Computed values

According to r²SCAN+rVV10, Y4GeSb2As in P2/m has a main component Vzz of the EFG tensor at Ge of -2.24 ×10²¹ V/m², an asymmetry parameter of the electric field gradient at Ge of 0.56, an abs(CQ) for Ge of 10.6 MHz, a highest NQR transition frequency for Ge of 1.72 MHz, a main component Vzz of the EFG tensor at As of -0.59 ×10²¹ V/m² and an asymmetry parameter of the electric field gradient at As of 0.72. At the r²SCAN level, BaAg2Al3 in P6/mmm (remark: metallic, and in good metals electrons carry most of the heat) shows an electronic part of the thermal conductivity at 300 K derived from the electrical resistivity via the W–F law of 44 W/mK, a Pugh's ratio B/G of 1.66, a compressional wave velocity of 4.69 km/s, a transverse acoustic velocity of 2.71 km/s, a vm of 3.01 km/s, a Debye temperature (ΘD) of 323 K and a κ_min of 0.73 W/mK.